Hf4N4Nb [I4/m], at 20 GPa
functional: DFT-LDA
mean density of states in a window of roughly ±0.2 eV centred on E_F: 0.319 states/eV per atom

Li2AgCl [Cmcm]
functional: GAM
mean density of states in a window of roughly ±0.2 eV centred on E_F: 0.145 states/eV per atom

GeMn8 [I4/mmm], +1.6% biaxial strain in the (001) plane, other dimensions held
functional: HSEsol
mean density of states in a window of roughly ±0.2 eV centred on E_F: 0.498 states/eV per atom
ΔE vs. the undeformed cell: 10.49 meV/atom
average in-plane normal stress (+ tensile, − compressive): 9.729 GPa

BaSrCrSnO6 [F-43m], +3% biaxial strain in the (001) plane
functional: MS0
mean density of states in a window of roughly ±0.2 eV centred on E_F: 0.361 states/eV per atom
electron spin polarization in an energy window around E_F: 99.98 %
maximum atom-resolved spin moment: 2.081 μB